Calculated properties

BN [F-43m], substitutional copper on the boron site, charge -2, atom: B with 4 N at 1.48 to 1.59 Å, 2.6 Å from the defect | HSE06 ΔSCF on r2SCAN geometries (remark: such values missed their lab check, which had only other elements) | B 1s core-level shift relative to the perfect crystal -1.51 eV
bare (100)-oriented silicon surface with asymmetric dimers in a primitive (2×2) pattern, B atom (bonded to 3 C, and to Si of the surface) of intact adsorbed BMe3, areal coverage of 0.85 per square nanometer | PBEsol ΔSCF on r2SCAN+rVV10 geometries (remark: not checked against measurements; at best metastable, as a reacted form is lower) | core-level B 1s binding-energy shift (relative to B bonded to 3 C in gaseous BMe3) -3.79 eV
α-quartz O2Si [P3_221, #154], B_Si–P_Si pair, charge 0, atom: B with 3 O at 1.37 to 1.38 Å, part of the defect | PBEsol ΔSCF on r2SCAN geometries (remark: such values missed their lab check, which had only other elements) | B 1s BE shift referenced to the boron-on-silicon defect with charge -1 1.27 eV